Computed values

r²SCAN+U run on Sc2CrVO6 (R3) finished: rms displacement along one axis at 298 K (Sc) = 0.065 Å, rms displacement along one axis at 298 K (Cr) = 0.057 Å, rms displacement along one axis at 298 K (V) = 0.058 Å, rms displacement along one axis at 298 K (O) = 0.071 Å
DFT-r2SCAN run on zirconium cobalt germanide Zr6Co16Ge7 (No. 225) (remark: without LO-TO splitting) finished: highest zone-center phonon frequency = 343 cm⁻¹
PBEsol on HSE06 bands+SOC run on hafnium selenide HfSe3 (No. 11), electron carriers finished: drift mobility at 300 K = 37 cm²/(V s), weighted mobility at 300 K = 64 cm²/(V s), diffusion coefficient at 300 K = 0.96 cm²/s, momentum relaxation time at 300 K = 8.1 fs, acoustic branches share of resistance to nearest 5 percent = 15, conductivity mass at 300 K = 0.39 m_e
r²SCAN+SOC run on Sr-Ga-Sn compound SrGaSn (No. 194), electron carriers (remark: The undoped crystal's own electrons and holes change the coefficient by 10 μV/K or more up to 10²¹ per cm³ at 300 K, up to 10²¹ at 600 K and up to 10²¹ at 900 K, and the second set's often at heavier doping and lower temperature too. Those values hang on the overlap, and on giving electrons and holes the same relaxation time. r2SCAN can close a real gap. HSE06 gives these bands no gap) finished: Seebeck coefficient at 300 K (doping 1e+18 per cm³) = -10 μV/K, Seebeck coefficient at 300 K (doping 1e+19 per cm³) = -10 μV/K, Seebeck coefficient at 300 K (doping 1e+20 per cm³) = -11 μV/K, Seebeck coefficient at 300 K (doping 1e+21 per cm³) = -17 μV/K
DFT-r2SCAN run on silver scandium sulfide AgSc5S8 (No. 216), T = 600 K finished: median free path (heat carriers) = 24 nm, median speed (heat carriers) = 2.4 km/s, median lifetime (heat carriers) = 9.3 ps
r²SCAN+U run on MnNbO4 (C2/m), at 600 K finished: median speed (heat carriers along the worst direction) = 2.0 km/s, median lifetime (heat carriers along the worst direction) = 4.5 ps
r²SCAN+SOC run on zirconium sulfide ZrS2 (No. 166) (remark: The undoped crystal's own electrons and holes change the coefficient by 10 μV/K or more up to 10¹⁸ per cm³ at 900 K, and the second set's often at heavier doping and lower temperature too. Those values hang on the gap, and on giving electrons and holes the same relaxation time. r2SCAN usually makes a gap too narrow. HSE06 gives these bands a gap of 1.58 eV) finished: undoped conductivity over relaxation time (a, 600 K) = 0.00034 ×10¹⁸ per Ω m s, undoped conductivity over relaxation time (a, 900 K) = 0.022 ×10¹⁸ per Ω m s, undoped conductivity over relaxation time (c, 600 K) = 0.00041 ×10¹⁸ per Ω m s, undoped conductivity over relaxation time (c, 900 K) = 0.023 ×10¹⁸ per Ω m s
r²SCAN+SOC run on tetragonal WO3 (P4/ncc), holes (remark: The undoped crystal's own electrons and holes change the coefficient by 10 μV/K or more up to 10¹⁸ per cm³ at 900 K, and the second set's often at heavier doping and lower temperature too. Those values hang on the gap, and on giving electrons and holes the same relaxation time. r2SCAN usually makes a gap too narrow. HSE06 gives these bands a gap of 2.33 eV) finished: highest power factor over relaxation time (300 K) = 45 ×10¹⁰ W/(m K² s), highest power factor over relaxation time (600 K) = 75 ×10¹⁰ W/(m K² s), highest power factor over relaxation time (900 K) = 90 ×10¹⁰ W/(m K² s)